monoclinic RhPO₅ (space group No. 15) was studied in HSE06, where its electronic density of states near the Fermi level (within about 0.4 eV) equals 0.162 states/eV per atom, its spin polarisation near the Fermi level equals -98.02 % and its largest local spin magnetic moment μ_spin equals 0.801 Bohr magnetons. Within r²SCAN, monoclinic NiPd₃ (space group No. 12) is found to have an electronic density of states near the Fermi level (within about 0.4 eV) of 1.196 states/eV per atom, a spin polarisation near the Fermi level of -58.06 % and a largest local spin magnetic moment μ_spin of 1.026 Bohr magnetons. Within r²SCAN, Si_Ge in tetragonal In₄BaGe₂ (space group No. 136) (1 in 8) is found to have an electronic density of states near the Fermi level (within about 0.4 eV) of 0.446 states/eV per atom. MgFe6P4 (space group P-6m2) was studied in r²SCAN, where its electronic density of states near the Fermi level (within about 0.4 eV) equals 0.855 states/eV per atom. cubic Al₁₂W (space group No. 204) was studied in rev-vdW-DF2 (remark: doubtful), where its electronic density of states near the Fermi level (within about 0.4 eV) equals 0.321 states/eV per atom. Neutral Au_Ru in orthorhombic AuRu₂La₅ (space group No. 69) (32-atom cell) was studied in v2-sregTM, where its electronic density of states near the Fermi level (within about 0.4 eV) equals 1.006 states/eV per atom. Within GGA-PBEsol, neutral S_Sn in rhombohedral Sn₃VS₈ (space group No. 166) (24-atom cell) is found to have an electronic density of states near the Fermi level (within about 0.4 eV) of 0.285 states/eV per atom, a spin polarisation near the Fermi level of 45.48 %, a total magnetic moment per cell of 1.974 Bohr magnetons and a largest local spin magnetic moment μ_spin of 1.209 Bohr magnetons. A neutral H interstitial in Pd2InF8 (space group C2/m) (33-atom cell) was studied in HISS (remark: doubtful: the average over energy may be far from the value at the Fermi level itself, and can even change the other way), where its electronic density of states near the Fermi level (within about 0.4 eV) equals 0.103 states/eV per atom. Pt substituting for Ni (next to 7 Ni and 5 Ti) in Ti2Ni3 (space group Cmcm) (16.7% Pt) was studied in OFR2, where its electronic density of states near the Fermi level (within about 0.4 eV) equals 0.769 states/eV per atom. Fe_Si in tetragonal Ni₂ZrSi₂ (space group No. 139) (1 in 10) was studied in HSE06 (remark: doubtful: the cell isn't fully relaxed), where its electronic density of states near the Fermi level (within about 0.4 eV) equals 0.296 states/eV per atom, its spin polarisation near the Fermi level equals -6.26 %, its total magnetic moment per cell equals 8.645 Bohr magnetons and its largest local spin magnetic moment μ_spin equals 3.273 Bohr magnetons. Within HSEsol, cubic CoUBa₂O₆ (space group No. 225) (remark: doubtful) is found to have an electronic density of states near the Fermi level (within about 0.4 eV) of 0.355 states/eV per atom and a spin polarisation near the Fermi level of -100 %. Sc_Ta (7-fold site) in orthorhombic Ta₃B₄ (space group No. 71) (1 in 15) was studied in GGA-PBEsol, where its electronic density of states near the Fermi level (within about 0.4 eV) equals 0.243 states/eV per atom. Within GGA-PBEsol, hexagonal SnIrNp (space group No. 189) is found to have an electronic density of states near the Fermi level (within about 0.4 eV) of 2.125 states/eV per atom, a spin polarisation near the Fermi level of 82.43 % and a largest local spin magnetic moment μ_spin of 3.249 Bohr magnetons. Neutral v_Ta (next to 12 Ta and 2 Zn) in tetragonal ZnTa₈ (space group No. 139) (27-atom cell) was studied in SOGGA, where its electronic density of states near the Fermi level (within about 0.4 eV) equals 1.041 states/eV per atom. Within GGA-PBEsol, Zn_Al (site 1 of 2) in hexagonal AlCoTi (space group No. 194) (1 in 12) (remark: doubtful: the average over energy may be far from the value at the Fermi level itself, and can even change the other way) is found to have an electronic density of states near the Fermi level (within about 0.4 eV) of 0.409 states/eV per atom. Within HSEsol, monoclinic GaInNAs (space group No. 8) is found to have an electronic density of states near the Fermi level (within about 0.4 eV) of 0.079 states/eV per atom. Mn_Sn in hexagonal SnTi₃ (16.7% Mn) was studied in GGA-PBEsol, where its electronic density of states near the Fermi level (within about 0.4 eV) equals 1.213 states/eV per atom, its spin polarisation near the Fermi level equals 3.20 %, its total magnetic moment per cell equals 2.894 Bohr magnetons and its largest local spin magnetic moment μ_spin equals 2.920 Bohr magnetons. Within r2SCAN+SOC, neutral Ba_Pd in hexagonal PdBaP (space group No. 187) (24-atom cell) (remark: doubtful) is found to have an electronic density of states near the Fermi level (within about 0.4 eV) of 0.335 states/eV per atom. Within HSE06, a neutral Ga vacancy (site 2 of 5) in Ba2InGa7 (space group P-4m2) (30-atom cell) is found to have an electronic density of states near the Fermi level (within about 0.4 eV) of 0.243 states/eV per atom. Y_Ba in orthorhombic CuBa₂O₃ (space group No. 71) (25% Y) was studied in SCAN, where its electronic density of states near the Fermi level (within about 0.4 eV) equals 0.251 states/eV per atom. orthorhombic Al₆CuCo (space group No. 47) was studied in HSE06, where its electronic density of states near the Fermi level (within about 0.4 eV) equals 0.357 states/eV per atom. Neutral Pd_Ag (site 1 of 2) in tetragonal CuAg₃Pd₁₂ (space group No. 123) (32-atom cell) was studied in r²SCAN, where its electronic density of states near the Fermi level (within about 0.4 eV) equals 1.071 states/eV per atom. Within r2SCAN-L, tetragonal ScLaP (space group No. 139) is found to have an electronic density of states near the Fermi level (within about 0.4 eV) of 1.179 states/eV per atom. Neutral v_Se (next to 1 Hf and 2 Ta) in monoclinic TaHf₃S₂Se₆ (space group No. 10) (36-atom cell) was studied in vdW-DF-C09, where its electronic density of states near the Fermi level (within about 0.4 eV) equals 0.258 states/eV per atom.